With r²SCAN+rVV10, we obtain for the etch step *ReO2 + *O → ReO3(g) (the Re is an adatom, and takes O from the terrace) on Re(0001) with 1.0 O per nm² on its terrace (1.05 nm² cell) (remark: not checked against measurements; a higher saddle may lie on the way) an activation energy barrier of 1.30 eV and an Ea,rev (from the adsorbed products) of 0.49 eV. As measured, CdS (P63mc) has a defect level below the conduction band of 31.5 meV (for Na, donor, interstitial). With HSE06 + a hydrogenic model with r²SCAN's band mass, we obtain for interstitial Na in wurtzite CdS (space group P63mc) (remark: a lower state may be missing; this method missed its lab check) a (0/+1) CTL above the VBM of 2.20 eV and a (0/+1) CTL below the CBM of 0.03 eV.